formula & system & method & remark & minimum Cl–Cu bond distance to the substrate [angstrom] & longest adsorbate–surface Cl–Cu bond [angstrom] & z coordinate relative to the highest non-hydrogen atom of the slab without adsorbate [angstrom] \\
\hline
clean Cu(111) & Cl atom (bonded to 3 Cu of the surface; one of 2 alike) of the adsorbed product of the step WCl4* → WCl3* + Cl* (earlier: WCl5 dissociates at its bond to Cl), 1.14 nm⁻² coverage & r²SCAN+rVV10 & the product may have lower forms & 2.34 & 2.38 & 1.9 \\